{"formula": "ordered Li₂Si₀.₅Ge₁.₅O₅", "sg": "No. 1", "xc": "DFT-LDA", "mean distance from Ge to its 4 nearest neighbours [Å]": 1.747}
{"formula": "WMoS₃O", "case": "sheet", "xc": "TPSS", "remark": "doubtful: it includes the strain energy of another functional's geometry", "energy of mixing from WMoO4 and WMoS4 as such sheets [meV/atom]": 43.52}